Within MACE-MPA-0 (machine-learned potential), Ga2AlN3 in P3m1, trigonal (biaxial ε∥ = -1%, (0001) plane) is found to have an energy difference ΔE with respect to the unstrained lattice of 2.898 meV per atom and an average in-plane stress (tensile positive) of -4.162 GPa.
LiCr3O8 in Pnnm, orthorhombic ([001] axis strained uniaxially by -1%) was studied in r2SCAN (remark: not the ground state), where its cell volume per atom equals 11.6 A^3/atom.
DyNiPb4 in Cmcm was studied in PBE, where its cell volume per atom equals 26.6 A^3/atom.
TiTaSiGe in Pmmn, orthorhombic (under biaxial strain of +2.4% in the (100) plane, other dimensions fixed) was studied in revPBE, where its D(E) averaged from about 0.2 eV below to about 0.2 eV above EF equals 0.467 states/eV per atom.
CoFe in Pmm2, orthorhombic (under biaxial strain of -3% in the (001) plane, other dimensions fixed) was studied in MEAM (force field), where its energy difference ΔE with respect to the unstrained lattice equals 34.86 meV per atom and its average in-plane stress (tensile positive) equals -17.64 GPa.
Within r2SCAN, LiVSe2 in R-3m, rhombohedral is found to have a D(EF) of 0.186 states/eV per atom, a mean Fermi speed of 0.930 10⁵ m/s, a degree of spin polarisation around EF of 100 % and a largest local spin magnetic moment μ_spin of 1.827 Bohr magnetons.
ScIn3O6 in R3, rhombohedral (biaxial ε∥ = +3%, (0001) plane) was studied in PBEsol (remark: doubtful), where its energy difference ΔE with respect to the unstrained lattice equals 20.89 meV per atom.
A sheet of Bi2Se2Te (+2% biaxial strain in its plane) was studied in HSE06@PBE, where its calculated VBM–CBM gap equals 1.47 eV.
RbCdGeAs2 in P-1, triclinic was studied in HSE06@PBE, where its calculated lowest direct bandgap equals 1.304 eV.
Within PBEsol, Sr2RuO2S2 in Imm2, orthorhombic (biaxial ε∥ = +2%, (001) plane) is found to have a cell volume per atom of 18.3 A^3/atom.
LaRh2Ge2 in I4/mmm, tetragonal (at a pressure of 8 GPa) was studied in LDA, where its D(E) averaged from about 0.2 eV below to about 0.2 eV above EF equals 0.518 states/eV per atom.
HfNbO4 in I-4m2, tetragonal was studied in PBE, where its calculated density equals 6.733 g cm⁻³, its avg. NN distance rNN equals 2.054 Å, its lattice parameter a equals 3.995 Å, its c equals 10.37 Å and its mean Nb-site bond distance (CN = 6) equals 2.063 Å.